DFT results

DD-PBE0 on HSE06 geometries run on HfZrO4 (Pc), vacancy of Hf next to a vacancy of O, polar orthorhombic phase, Hf and Zr in alternate (001) planes, charge -3, spin 1/2, on the O site with 2 Hf and 1 Zr at a mean 2.11 Å, about C1 symmetry, nucleus: Zr with 6 O at 2.02 to 2.28 Å, with the most spin (remark: hardly checked against measurements for such a metal; much of the isotropic part may be the PAW potential's error; the isotropic part is numerically unsure by about 3 MHz; the orbital term is left out, and may be large; the isotropic part lacks core polarization) finished: isotropic hyperfine parameter a for zirconium-91 = -115 MHz
PBEsol on HSE06 geometries run on monoclinic ZrO2 (P21/c), vacancy of O next to a vacancy of Zr, charge -3, spin 1/2, on the O site with 3 Zr at a mean 2.09 Å, about C1 symmetry, nucleus: Zr with 6 O at 2.05 to 2.27 Å, 3.43 Å from the atom with the most spin (remark: hardly checked against measurements for such a metal; much of the isotropic part may be the PAW potential's error; the isotropic part is numerically unsure by about 3 MHz; the orbital term is left out, and may be large; the isotropic part lacks core polarization) finished: isotropic hyperfine parameter a for zirconium-91 = -58.8 MHz